Calculated properties

When the Ni adatom on the Al/Ni-terminated (110) surface of CsCl-type NiAl (unreconstructed) is calculated with r²SCAN (remark: not checked against measurements; uses lower magnetic states in which it wasn't relaxed), the Vineyard attempt frequency (along [001]) is 8.3 THz and the magnitude of the saddle's imaginary frequency (along [001]) is 2.6 THz.
We ran rev-vdW-DF2 on an ordered monolayer of the aminosilane C10H17NSi (O-H* + R-SiMe2(NMe2) → O-SiMe2R* + HNMe2, R = phenyl) on OH-terminated α-Al<sub>2</sub>O<sub>3</sub>(0001) with a bridging OH density of 15.3 nm⁻² (2.56 × 10¹⁴ molecules/cm², 2 per cell) (remark: this kind of calculation missed its lab check; such tilts were far too large) and found that its mean tilt of the tails from the surface normal is 39 degrees.
We ran PBEsol on the band of the antisymmetric Hf-Cl stretch of Cl bonded to Hf (mixed with the torsion of OH bonded to Si; one mode per cell) at the reacting site before the step O-HfCl3* + N2H4 → O-HfCl2(NHNH2)* + HCl (earlier: HfCl4 binds at O-H and loses Cl as HCl) on α-cristobalite SiO<sub>2</sub>(101) surface with 4.9 single silanol groups per nm² (slab model with a cell area of 1.6 nm²) and found that its mean length of the stretching bonds is 2.369 Å.
We ran PBEsol on substitutional S on the Al site at the NiAl(110)/Ru(0001) coincidence interface (one solute atom per 0.93 nm², with Ru strained -0.2% and -2.2% to fit a 8:15 surface-cell match at 30° rotation) (remark: not checked against measurements; an idealized interface, with no sites tried inside the Ru) and found that its segregation energy from a substitutional site in bulk NiAl (negative if bound) (most stable site) is -0.83 eV.